Computed values

clean Mo(110) compared with amorphous SiO$_{2}$ with an OH density of 4.1 nm⁻², initial uptake of MoOF4 after the inhibitor bis(dimethylamino)dimethylsilane (100 Pa; a layer with a one-molecule gap in each cell wherever it stays), partial pressure of the precursor: 10 Pa by transition-state theory on optB88-vdW//r²SCAN+rVV10 (no better than guessing on published processes) (remark: r2SCAN+rVV10 missed its lab check on sticking probabilities; first steps on ideal surfaces, not a film's selectivity; one patch of a glass that a learned potential made; the slab has a lower form; this approach missed its lab check on selectivity; uptake on Mo(110) is rough) => log10 uptake rate on Mo(110) minus log10 uptake rate on SiO$_{2}$ at 250 °C 4.5